HSE06 ΔSCF on r2SCAN+rVV10 geometries gives a Ti atom (in C6H15O3Ti; bonded to 3 O, and to 2 O of the surface) of the adsorbed product of the step O-H* + Ti(OEt)4 → O-Ti(OEt)3* + EtOH on hydroxylated anatase TiO2 (001) facet with 4.7 singly coordinated OH groups per nm² (coverage 0.78 × 10¹⁴ cm⁻²) (remark: not checked against measurements; the real surface's full reconstruction is left out; the product may have lower forms; less sure for a transition metal in a compound) a core-level Ti 2p3/2 binding-energy shift (relative to Ti bonded to 4 O in gaseous Ti(OEt)4) of 0.49 eV.